Calculated properties

Crystal	Symmetry	measured	Method	Remark	Result
CuS	#186	-	DFT-r2SCAN	-	states at the Fermi level 0.77 per eV per atom
B3 Ni6 Zn1	Cmc21	-	DFT-r2SCAN	-	reflectance (450 nm) 42 %; reflectance (550 nm) 52 %; reflectance (633 nm) 57 %; reflectance (650 nm) 57 %
C13H24N2O	P2/c	-	r²SCAN+rVV10	-	electron density of states mass 3.9 m_e; effective density of conduction states at 300 K 1.9e+20 per cm³; distance to the next conduction band 0.12 eV; hole mass 7.4 m_e; hole density of states mass 6.9 m_e; effective density of valence states at 300 K 4.5e+20 per cm³
Ta$_{3}$Pt$_{4}$	#139	-	DFT-r2SCAN	-	wavelength (dip in reflectance) 620 nm; reflectance (dip in reflectance) 46 %
Y$_{5}$S$_{4}$	#166	-	DFT-r2SCAN	-	volume 22.8 Å³/atom
Ce1 Cu2 La3 O8	P4mm	-	r²SCAN+U	-	states at the Fermi level per eV per atom of its element (La 5d) 0.004; states at the Fermi level per eV per atom of its element (La 4f) 0.002; states at the Fermi level per eV per atom of its element (Ce 5d) 0.008; states at the Fermi level per eV per atom of its element (Ce 4f) 2.34; states at the Fermi level per eV per atom of its element (Cu 3d) 0.31; states at the Fermi level per eV per atom of its element (O 2p) 0.061
Cu3As	I-43d	Cu3As (phase not stated): formation enthalpy -2.8 kcal/mol (298 K)	DFT-r2SCAN	-	formation energy 0.00 eV/atom
CuSnSbSe$_{3}$	#11	-	r²SCAN+rVV10	-	density 6.12 g/cm³
KAm$_{2}$NbO$_{6}$	#12	-	DFT-r2SCAN	-	mean Bader charge (K) 0.83 e; mean Bader charge (Am) 2.10 e; mean Bader charge (Nb) 2.70 e; mean Bader charge (O) -1.29 e
WMo9	P4/mmm	-	DFT-r2SCAN	-	colour CIELAB (L*) 81; colour CIELAB (a*) 0.00; colour CIELAB (b*) -1; colour CIELAB (C*) 1
ZnAu$_{2}$F$_{8}$	#14	-	GW (G0W0 from r²SCAN)	-	computed band gap 5.46 eV
CsThTe$_{2}$Br	#11	-	r²SCAN with spin–orbit coupling	-	valence spin splitting 0.00 meV; valence spin splitting coefficient α 0.00 eV Å; conduction spin splitting 0.00 meV; conduction spin splitting coefficient α 0.00 eV Å
Mg$_{2}$In$_{8}$Ga	#123	-	DFT-r2SCAN	-	unscreened plasma energy of free electrons 7.43 eV; least unscreened plasma energy over polarisations 6.86 eV; lowest plasmon 11.43 eV; plasmonic quality −ε1/ε2 at 633 nm 2.0; sunlight absorbed by an opaque piece 12 %; daylight through a 10 nm film 13 %
VMoFe$_{2}$	#123	-	DFT-r2SCAN	-	resistivity times mean free path along worst axis 12.6 ×10⁻¹⁶ Ω m²; spin polarisation of current -5 %
ZrCrAl$_{4}$	#51	-	DFT-r2SCAN	-	resistivity times mean free path along worst axis 56.7 ×10⁻¹⁶ Ω m²
Pb$_{4}$I$_{3}$Br$_{5}$	#156	-	DFT-HSE06	-	computed least direct gap 3.01 eV; computed band gap with spin-orbit coupling 2.29 eV; computed least direct gap with spin-orbit coupling 2.31 eV
Pt$_{4}$AgBi	#216	-	DFT-r2SCAN	-	plasma frequency 4.58 eV; rms Fermi velocity 4.59 ×10⁵ m/s; resistivity times mean free path 11.1 ×10⁻¹⁶ Ω m²
HgTe	#62	-	r²SCAN with spin–orbit coupling	-	valence spin splitting 0.00 meV; valence spin splitting coefficient α 0.00 eV Å; conduction spin splitting 0.00 meV; conduction spin splitting coefficient α 0.00 eV Å
Ti$_{2}$Pt$_{9}$Sn	#123	-	DFT-r2SCAN	-	formation energy -0.75 eV/atom
LiBaPuO$_{5}$	#15	-	DFT-r2SCAN	-	mean electron effective mass 5.20 m_e
MoCr$_{8}$	#139	-	DFT-r2SCAN	-	electrons per atom (filled shells, Mo 4d) 5.3; band centre from the Fermi level (filled shells, Mo 4d) -2.88 eV; electrons per atom (filled shells, Cr 3d) 5.0; band centre from the Fermi level (filled shells, Cr 3d) -2.49 eV
Ba$_{2}$BiCoO$_{5}$	#36	-	r²SCAN+U	-	net magnetic moment 0.00 μB/atom
MnCoRhAl	F-43m	-	DFT-r2SCAN	metallic, and in good metals electrons carry most of the heat	bulk over shear modulus 1.75; longitudinal sound speed 6.13 km/s; transverse sound speed 3.49 km/s; mean sound speed 3.88 km/s; Debye temperature 492 K; minimum lattice thermal conductivity 1.3 W/(m K)
Rb$_{2}$BaP$_{2}$O$_{7}$	#155	-	DFT-r2SCAN	-	electrons per atom (filled shells, O 2p) 5.1; band centre from the valence band top (filled shells, O 2p) -2.30 eV
TaPdPt	#40	-	DFT-r2SCAN	-	unscreened plasma energy of free electrons 4.18 eV; least unscreened plasma energy over polarisations 4.10 eV; lowest plasmon 11.85 eV; sunlight absorbed by an opaque piece 52 %; daylight through a 10 nm film 21 %; width of hyperbolic range 0.00 eV
orthorhombic MoO$_{3}$	-	optical gap 3.05 eV (approximate)	r²SCAN with spin–orbit coupling	-	r2SCAN gap with the coupling 2.32 eV
Ca$_{2}$CrTa$_{2}$O$_{8}$	#2	-	DFT-HSE06	-	sizes of the largest moments within atomic spheres (Cr) 3.07 μB
BiCuNpO$_{6}$	#163	-	DFT-r2SCAN	-	formation energy -1.83 eV/atom
Ba$_{3}$NbP$_{4}$	#62	-	r²SCAN+rVV10	-	volume 28.8 Å³/atom
TaCrGa	#74	-	DFT-r2SCAN	-	computed band gap 0.00 eV
Sc3CuSe	C2/m	-	DFT-r2SCAN	-	nearest neighbours (Cu–Cu) 2.47 Å; nearest neighbours (Sc–Cu) 2.66 Å; nearest neighbours (Sc–Se) 2.76 Å; nearest neighbours (Sc–Sc) 2.80 Å
SrNp$_{2}$S$_{5}$	#14	-	DFT-r2SCAN	-	field gradient Vzz (Sr) 3.91 ×10²¹ V/m²; field gradient's asymmetry (Sr) 0.40; quadrupole coupling size (Sr) 28.9 MHz; highest NQR line (Sr) 4.75 MHz